Calculated properties

Formula, Symmetry, Functional, Result, observed
InLaLi2, "Fm-3m, No. 225", GGA-PBEsol, "mean linear thermal expansion coefficient at 300 K (full QHA, PBEsol) 22.4 ×10⁻⁶ K⁻¹; fraction of the positive thermal expansion canceled by negative-Grüneisen modes at 300 K (PBEsol) 0.0 %", -
Mo3P5, "P-6m2, No. 187", GGA-PBEsol, "mean linear thermal expansion coefficient at 300 K (full QHA, PBEsol) 4.6 ×10⁻⁶ K⁻¹; fraction of the positive thermal expansion canceled by negative-Grüneisen modes at 300 K (PBEsol) 0.0 %", -
Rh2Te3, "R-3c, No. 167", "PBEsol, fully quasi-harmonic", "mean linear thermal expansion coefficient at 300 K (full QHA, PBEsol) 7.3 ×10⁻⁶ K⁻¹", -
Ir3Zr3Hf2H, "P63/mcm, No. 193", GGA-PBEsol, "mean linear thermal expansion coefficient at 300 K (full QHA, PBEsol) 10.3 ×10⁻⁶ K⁻¹; fraction of the positive thermal expansion canceled by negative-Grüneisen modes at 300 K (PBEsol) 0.0 %", -
BeMn4B4, "Immm, No. 71", GGA-PBEsol, "mean linear thermal expansion coefficient at 300 K (full QHA, PBEsol) 6.0 ×10⁻⁶ K⁻¹; fraction of the positive expansion contribution compensated by NTE modes (mode Grüneisen parameter γi < 0) at 300 K, calculated with PBEsol 0.0 %", -
Ho2AlGe2, Immm, GGA-PBEsol, "mean linear thermal expansion coefficient at 300 K (full QHA, PBEsol) 13.0 ×10⁻⁶ K⁻¹; fraction of the positive thermal expansion canceled by negative-Grüneisen modes at 300 K (PBEsol) 0.0 %", -
Cu3Si5P8, "Pmm2, No. 25", GGA-PBEsol, "mean linear thermal expansion coefficient at 300 K (full QHA, PBEsol) 4.5 ×10⁻⁶ K⁻¹; fraction of the positive thermal expansion canceled by negative-Grüneisen modes at 300 K (PBEsol) 21 %", -
YRuB2, Pnma, GGA-PBEsol, "mean linear thermal expansion coefficient at 300 K (full QHA, PBEsol) 7.3 ×10⁻⁶ K⁻¹; fraction of the positive thermal expansion canceled by negative-Grüneisen modes at 300 K (PBEsol) 0.0 %", -
InNi2Tb, "Fm-3m, No. 225", GGA-PBEsol, "mean linear thermal expansion coefficient at 300 K (full QHA, PBEsol) 17.3 ×10⁻⁶ K⁻¹; fraction of the positive expansion contribution compensated by NTE modes (mode Grüneisen parameter γi < 0) at 300 K, calculated with PBEsol 0.0 %", -
ordered Ba0.875Sr0.125, "Cmmm, No. 65", GGA-PBEsol, "mean linear thermal expansion coefficient at 300 K (full QHA, PBEsol) 20.5 ×10⁻⁶ K⁻¹; fraction of the positive thermal expansion canceled by negative-Grüneisen modes at 300 K (PBEsol) 0.0 %", -
Zr2BN, "Cmcm, No. 63", "PBEsol, fully quasi-harmonic", "mean linear thermal expansion coefficient at 300 K (full QHA, PBEsol) 5.6 ×10⁻⁶ K⁻¹", -
KB6, Pm-3m, "PBEsol, fully quasi-harmonic", "mean linear thermal expansion coefficient at 300 K (full QHA, PBEsol) 4.9 ×10⁻⁶ K⁻¹", -
Zn3Cd12Hg2La2, "C2/m, No. 12", GGA-PBEsol, "mean linear thermal expansion coefficient at 300 K (full QHA, PBEsol) 27.4 ×10⁻⁶ K⁻¹", -
AgCsTeBr, "P4/nmm, No. 129", GGA-PBEsol, "mean linear thermal expansion coefficient at 300 K (full QHA, PBEsol) 34.6 ×10⁻⁶ K⁻¹; fraction of the positive thermal expansion canceled by negative-Grüneisen modes at 300 K (PBEsol) 1 %; adiabatic temperature rise per unit pressure at 300 K (PBEsol) 20.8 K/GPa", -
ordered Li2MgGa0.5Al0.5, "P-4m2, No. 115", "PBEsol, fully quasi-harmonic", "mean linear thermal expansion coefficient at 300 K (full QHA, PBEsol) 30.2 ×10⁻⁶ K⁻¹", -
GaNiMg, "Imma, No. 74", GGA-PBEsol, "mean linear thermal expansion coefficient at 300 K (full QHA, PBEsol) 16.6 ×10⁻⁶ K⁻¹; fraction of the positive thermal expansion canceled by negative-Grüneisen modes at 300 K (PBEsol) 0.0 %; PBEsol product Bα_L² of the 0 K bulk modulus and the squared mean linear expansivity at 300 K 24.7 J/(m³ K²)", -
Th3SiC, "Cmcm, No. 63", "PBEsol, fully quasi-harmonic", "mean linear thermal expansion coefficient at 300 K (full QHA, PBEsol) 7.5 ×10⁻⁶ K⁻¹", -
SrCaTl14, P-6m2, GGA-PBEsol, "mean linear thermal expansion coefficient at 300 K (full QHA, PBEsol) 38.4 ×10⁻⁶ K⁻¹; fraction of the positive thermal expansion canceled by negative-Grüneisen modes at 300 K (PBEsol) 0.0 %; adiabatic temperature rise per unit pressure at 300 K (PBEsol) 17.9 K/GPa", -
InMgSc2, "Fm-3m, No. 225", GGA-PBEsol, "mean linear thermal expansion coefficient at 300 K (full QHA, PBEsol) 14.4 ×10⁻⁶ K⁻¹; fraction of the positive thermal expansion canceled by negative-Grüneisen modes at 300 K (PBEsol) 0.0 %", -
hexagonal zirconium monophosphide, "P63/mmc, No. 194", "PBEsol, fully quasi-harmonic", "mean linear thermal expansion coefficient at 300 K (full QHA, PBEsol) 7.2 ×10⁻⁶ K⁻¹", -
GaPdMg, "Pnma, No. 62", GGA-PBEsol, "mean linear thermal expansion coefficient at 300 K (full QHA, PBEsol) 20.0 ×10⁻⁶ K⁻¹; fraction of the positive thermal expansion canceled by negative-Grüneisen modes at 300 K (PBEsol) 0.0 %; PBEsol product Bα_L² of the 0 K bulk modulus and the squared mean linear expansivity at 300 K 25.5 J/(m³ K²)", -
BeO (beryllium monoxide), "F-43m, No. 216", "PBEsol, fully quasi-harmonic", "mean linear thermal expansion coefficient at 300 K (full QHA, PBEsol) 4.9 ×10⁻⁶ K⁻¹", "BeO (P63mc): linear thermal expansion coefficient 8 10⁻⁶/K (ceramic, sintered substrate)"
antifluorite dirhodium phosphide, -, GGA-PBEsol, "mean linear thermal expansion coefficient at 300 K (full QHA, PBEsol) 7.5 ×10⁻⁶ K⁻¹; fraction of the positive thermal expansion canceled by negative-Grüneisen modes at 300 K (PBEsol) 0.0 %", -
Cd2Au4Ba, "Pnnm, No. 58", GGA-PBEsol, "mean linear thermal expansion coefficient at 300 K (full QHA, PBEsol) 20.2 ×10⁻⁶ K⁻¹; fraction of the positive thermal expansion canceled by negative-Grüneisen modes at 300 K (PBEsol) 0.0 %; mismatch of mean αL(300 K) with 21 × 10⁻⁶ K⁻¹ (DFT-PBEsol) 3.7 ×10⁻⁶ K⁻¹", -
Zr3As2, "Pnma, No. 62", GGA-PBEsol, "mean linear thermal expansion coefficient at 300 K (full QHA, PBEsol) 7.8 ×10⁻⁶ K⁻¹; fraction of the positive thermal expansion canceled by negative-Grüneisen modes at 300 K (PBEsol) 0.0 %", -
YTh2S, R3m, "PBEsol, fully quasi-harmonic", "mean linear thermal expansion coefficient at 300 K (full QHA, PBEsol) 10.7 ×10⁻⁶ K⁻¹", -
SrErMg2, P4/mmm, GGA-PBEsol, "mean linear thermal expansion coefficient at 300 K (full QHA, PBEsol) 19.1 ×10⁻⁶ K⁻¹; fraction of the positive thermal expansion canceled by negative-Grüneisen modes at 300 K (PBEsol) 0.0 %; adiabatic temperature rise per unit pressure at 300 K (PBEsol) 11.7 K/GPa", -
WAlErO6, "P312, No. 149", "PBEsol, fully quasi-harmonic", "mean linear thermal expansion coefficient at 300 K (full QHA, PBEsol) 4.9 ×10⁻⁶ K⁻¹", -
In4IrBa, "Pmma, No. 51", GGA-PBEsol, "mean linear thermal expansion coefficient at 300 K (full QHA, PBEsol) 17.1 ×10⁻⁶ K⁻¹; fraction of the positive thermal expansion canceled by negative-Grüneisen modes at 300 K (PBEsol) 1 %", -
NdScNiAs2, P63mc, GGA-PBEsol, "mean linear thermal expansion coefficient at 300 K (full QHA, PBEsol) 11.0 ×10⁻⁶ K⁻¹; fraction of the positive thermal expansion canceled by negative-Grüneisen modes at 300 K (PBEsol) 0.0 %", -
rock-salt titanium(IV) carbide, -, GGA-PBEsol, "mean linear thermal expansion coefficient at 300 K (full QHA, PBEsol) 5.8 ×10⁻⁶ K⁻¹; fraction of the positive thermal expansion canceled by negative-Grüneisen modes at 300 K (PBEsol) 0.0 %; mismatch between the PBEsol mean linear thermal expansion coefficient over 300–1000 K and 8 × 10⁻⁶ K⁻¹ 0.7 ×10⁻⁶ K⁻¹", "linear thermal expansion coefficient 7.7 10⁻⁶/K (ceramic, mean up to this temperature)"
RuThBN, "P4/nmm, No. 129", GGA-PBEsol, "mean linear thermal expansion coefficient at 300 K (full QHA, PBEsol) 6.4 ×10⁻⁶ K⁻¹; fraction of the positive thermal expansion canceled by negative-Grüneisen modes at 300 K (PBEsol) 1 %; PBEsol magnitude of the mean linear thermal expansivity at T = 300 K 6.2 ×10⁻⁶ K⁻¹", -